Computed values

With r²SCAN on r²SCAN+rVV10 geometries, we obtain for a surface Ti atom (bonded to 5 N, and to C of the adsorbate; 0.1 Å below the adsorbate-free surface's top heavy atom) beside intact adsorbed AlEt3 on clean (100) surface of TiN (areal coverage of 0.86 per square nanometer) a ground-state Bader charge of Ti of 1.81 e and a Bader atomic charge q(Ti) in the core-hole final state, hole charge counted of 1.43 e. Calculations on Ti interstitial migration in TaN (P6̄m2) with DFT (r2SCAN) yield a Bader charge on Ti at the saddle point of 0.66 e, a transition-state titanium magnetic moment of 0.12 μB, a saddle-point relaxation volume of 20.8 Å3, a shortest Ti–N separation in the transition-state geometry of 1.84 angstrom and a shortest Ti–Ta separation in the transition-state geometry of 2.04 angstrom. Calculations on a surface Ti atom (bonded to 8 Si, and to F of the adsorbate; 0.2 Å above the adsorbate-free surface's top heavy atom) beside reacted octafluorocyclobutane (split into F (on Ti), C4F5 (on Ti) and 2 × F (on Si and Ti)) on clean (001)-oriented C54 TiSi₂ surface (areal coverage of 0.64 per square nanometer) with r²SCAN on r²SCAN+rVV10 geometries (remark: the thin slab distorts; the surface is metastable, as it has a lower form; other products may be lower) yield a ground-state Bader charge of Ti of 1.51 e and a Bader atomic charge q(Ti) in the core-hole final state, hole charge counted of 1.11 e. With DFT (r2SCAN), we obtain for Ti(Zr) in ZrN (Fm3̄m) a net Bader charge of titanium of 1.73 e, a μ(Ti) of 0.0 μB, a relaxation volume of -4.4 Å3 and a d_min(Ti-N) of 2.24 angstrom. With r²SCAN (VASP), we obtain for titanium on a gallium site at an antiphase domain boundary lying on (110) in GaSb (F4̄3m) (charge state +1) a net atomic charge of Ti from Bader analysis, site nearest the fault plane of 1.3 e, a distance from Ti on the site closest to the fault plane to its nearest Ga neighbor of 2.584 angstrom, an off-center displacement of Ti at the site closest to the fault plane of 0.12 angstrom, a net atomic charge of Ti from Bader analysis, far from the fault of 1.3 e, a shortest Ti–Sb bond length far from the fault of 2.696 angstrom and an off-site shift Δr(Ti) at a site remote from the fault of 0.02 angstrom. With r²SCAN on r²SCAN+rVV10 geometries, we obtain for a Ti atom (bonded to 4 N, and to O of the surface) of intact adsorbed Ti(NMe2)4 on clean (100) surface of MgO (areal coverage of 0.71 per square nanometer) a ground-state Bader charge of Ti of 2.08 e, a Bader atomic charge q(Ti) in the core-hole final state, hole charge counted of 1.78 e and a gain in QTAIM electron population of the adsorbate due to the core hole (exaggerates the charge transfer) of 0.24. With DFT (r2SCAN), we obtain for Ti(W) in WSi₂ (I4/mmm) a net Bader charge of titanium of 1.16 e, a μ(Ti) of 0.0 μB, a relaxation volume of 0.9 Å3, a d_min(Ti-Si) of 2.58 angstrom and a d_min(Ti-W) of 3.23 angstrom. With DFT (r2SCAN), we obtain for a Ti atom (bonded to 1 H at 2.03 Å, 2 C at 2.10 to 2.11 Å and 2 Al at 2.80 to 2.96 Å; bonded to the added H; 4.1 Å into the electrode from the electrode's outer plane) at interstitial H (4.1 Å into the electrode from the electrode's outer plane) in a stack of monoclinic HfO₂(001) sandwiched between Ti₃AlC(001) electrodes (remark: one small model of the interface; the stack's own moments are left out) a ground-state Bader charge of Ti of 1.24 e. With r²SCAN on r²SCAN+rVV10 geometries, we obtain for a Ti atom (bonded to 4 O, and to O of the surface) of intact adsorbed Ti(OEt)4 on silanol-terminated SiO₂ (α-cristobalite, (101) face) with 4.9 single ≡Si–OH sites per nm² (areal coverage of 0.61 per square nanometer) a ground-state Bader charge of Ti of 2.23 e, a Bader atomic charge q(Ti) in the core-hole final state, hole charge counted of 2.02 e and a gain in QTAIM electron population of the adsorbate due to the core hole (exaggerates the charge transfer) of 0.10. Calculations on a Ti atom (bonded to 1 O at 2.02 Å and 5 N at 2.03 to 2.22 Å; bonded to the added O; in the electrode's outer plane against the amorphous HfO2) at interstitial O (2.0 Å into the amorphous HfO2 from the electrode's outer plane) in a stack of amorphous HfO2 and amorphous SiO2 between TiN(001) electrodes with 1.7 more O per nm² with DFT (r2SCAN) (remark: one small model of the interface; includes a wider rearrangement of the stack; atoms move off their sites) yield a ground-state Bader charge of Ti of 1.99 e. With r²SCAN on r²SCAN+rVV10 geometries, we obtain for a surface Ti atom (bonded to 5 O, and to O of the adsorbate; 0.8 Å below the adsorbate-free surface's top heavy atom) beside reacted MoOCl4 (split into Cl3MoO (on O and Ti) and Cl (on Ti)) on bare anatase TiO2(101) (coverage 0.86 per nm²) (remark: other products may be lower) a ground-state Bader charge of Ti of 2.29 e and a Bader atomic charge q(Ti) in the core-hole final state, hole charge counted of 2.09 e. With DFT (r2SCAN), we obtain for Ti_i in amorphous MoN (initially placed in the largest voids and relaxed, averaged over sites) (remark: a learned potential made the glass) a net Bader charge on Ti at the saddle point of the lowest-barrier jump of 1.74 e, a VB(Ti) at the TS of the lowest-Ea hop of 8.6 Å3, a magnetic moment of Ti at the saddle point of the lowest-barrier hop of 0.0 μB and a Ti nearest-neighbor distance in the transition state of the easiest hop of 1.95 angstrom. Calculations on Ti substituting for Ir at the (111) coherent twin boundary in Ir (Fm3̄m) with DFT (r2SCAN) yield a net atomic charge of Ti from Bader analysis, site nearest the fault plane of 1.61 e, a nearest-neighbor distance of Ti on the site nearest the fault plane of 2.697 angstrom, a net atomic charge of Ti from Bader analysis, far from the fault of 1.61 e, a dNN(Ti) far from the fault of 2.698 angstrom and a relaxation volume far from the fault of 0.4 Å3. Calculations on Ti substituted at the W position in non-crystalline W₃₆Si₁₄N₅₀ (averaged over sites) with DFT (r2SCAN) (remark: a learned potential made the glass) yield a Ti Bader charge of 1.70 e, a V_Bader(Ti) of 9.3 Å3, a magnetic moment per Ti atom of 0.0 μB and a minimum interatomic distance to Ti of 2.00 angstrom. With rev-vdW-DF2, we obtain for one Ti atom on free-standing monolayer 1H-NbS2 with two S vacancies, one in each face and as close as they can be (where it lands) a Ti Bader charge of 1.02 e, a Hirshfeld moment on Ti of 0.00 μB, a total spin moment M_tot of 0 μB, a shortest Ti–S interatomic distance of 2.30 angstrom and a shortest Ti–Nb interatomic distance of 2.69 angstrom. With DFT (r2SCAN), we obtain for Ti_i in amorphous Ta₃₆Si₁₄N₅₀ (initially placed in the largest voids and relaxed, averaged over sites) (remark: a learned potential made the glass) a net Bader charge on Ti in the relaxed resting position of 1.72 e, an atomic volume of Ti at its relaxed site from Bader analysis of 9.2 Å3, a Ti magmom, relaxed site of 0.0 μB and a shortest Ti–X distance (X = any atom), relaxed geometry of 1.99 angstrom.